Calculated properties

Rh5Mn [P4/mmm]; DFT (PBEsol); D(E) averaged from about 0.4 eV below to about 0.4 eV above E_F: 1.293 states/eV per atom; shear modulus (VRH average): 174.5 GPa; Young's modulus (Voigt–Reuss–Hill average): 431.8 GPa; elastic constant C11: 542.8 GPa; elastic constant C12: 91.77 GPa; elastic constant C13: 185.1 GPa
Ni6Cu5Al [Immm], +1% uniaxial strain along [010]; r2SCAN meta-GGA; D(E) averaged from about 0.4 eV below to about 0.4 eV above E_F: 1.003 states/eV per atom; strain energy E_s: 0.222 meV per atom; uniaxial stress (tension positive): 0.691 GPa
Mg₂RhAu₃Zn₁₀ intermetallic [Cm]; DFT (PBEsol); D(E) averaged from about 0.4 eV below to about 0.4 eV above E_F: 0.314 states/eV per atom
In3AuAl2Sb6 [Pmm2], on the lattice of In3GaAl2Sb6; BLYP; D(E) averaged from about 0.4 eV below to about 0.4 eV above E_F: 0.378 states/eV per atom
Pu₄YCo₃ intermetallic [I4/mcm]; PBEsol+SOC; D(E) averaged from about 0.4 eV below to about 0.4 eV above E_F: 2.660 states/eV per atom; highest spin magnetic moment among all atomic sites: 4.480 μB; maximum absolute site-resolved orbital moment m_orb: 1.957 μB
HfZr₂Mg₃ intermetallic [I4/mmm], -2% equibiaxial strain in (110); DFT (PBEsol); D(E) averaged from about 0.4 eV below to about 0.4 eV above E_F: 0.751 states/eV per atom; strain energy E_s: 1.992 meV per atom; mean in-plane normal stress in the tension-positive convention: -0.748 GPa
hafnium tin telluride (Hf₂Sn₃Te₁₀) [P-3m1]; MS-B86bl; D(E) averaged from about 0.4 eV below to about 0.4 eV above E_F: 0.357 states/eV per atom
CoC4N2H4I2 [Cmmm]; rev-vdW-DF2; D(E) averaged from about 0.4 eV below to about 0.4 eV above E_F: 0.164 states/eV per atom; spin polarisation in the vicinity of the Fermi level: 64.80 %; highest spin magnetic moment among all atomic sites: 0.851 μB
Co₅Al₆ intermetallic [Immm], +1.6% [100] uniaxial strain, lateral dimensions fixed; r2SCAN+rVV10; D(E) averaged from about 0.4 eV below to about 0.4 eV above E_F: 0.403 states/eV per atom
lanthanum cerium iron germanide (LaCe₂Fe₃Ge₉) [Fmm2], +1.5% equibiaxial strain in (001); SOGGA; D(E) averaged from about 0.4 eV below to about 0.4 eV above E_F: 1.482 states/eV per atom
BiS [P-3m1]; rev-vdW-DF2 (remark: doubtful); D(E) averaged from about 0.4 eV below to about 0.4 eV above E_F: 0.162 states/eV per atom
Nb3Ru5Cu4 [Pmmm]; r2SCAN meta-GGA; D(E) averaged from about 0.4 eV below to about 0.4 eV above E_F: 0.638 states/eV per atom; shear modulus (VRH average): 97.89 GPa; Young's modulus (Voigt–Reuss–Hill average): 257.9 GPa; Poisson's ratio (Voigt–Reuss–Hill average): 0.317; polycrystalline longitudinal elastic wave velocity v_l: 5.941 km/s; polycrystalline transverse sound velocity: 3.073 km/s
NbW₂Al intermetallic [P4/mmm], ordering with P4/mmm symmetry, 67% of pairs unlike; DFT (PBEsol); D(E) averaged from about 0.4 eV below to about 0.4 eV above E_F: 0.753 states/eV per atom; energy relative to the ordered I4/mmm structure: -64.47 meV per atom
CrV2CN2 [Fmmm], +0.5% biaxial strain in the (001) plane; HSE06 hybrid DFT; D(E) averaged from about 0.4 eV below to about 0.4 eV above E_F: 0.207 states/eV per atom; spin polarisation in the vicinity of the Fermi level: 10.49 %; highest spin magnetic moment among all atomic sites: 2.106 μB
CrSn₁₂ intermetallic [Im-3]; HSE12s; D(E) averaged from about 0.4 eV below to about 0.4 eV above E_F: 0.461 states/eV per atom; spin polarisation in the vicinity of the Fermi level: 3.50 %; highest spin magnetic moment among all atomic sites: 4.435 μB
Ce₂PdIn₈ intermetallic [P4/mmm], +3% [100] uniaxial strain, lateral dimensions fixed; r2SCAN meta-GGA; D(E) averaged from about 0.4 eV below to about 0.4 eV above E_F: 0.642 states/eV per atom; spin polarisation in the vicinity of the Fermi level: 33.76 %; highest spin magnetic moment among all atomic sites: 0.923 μB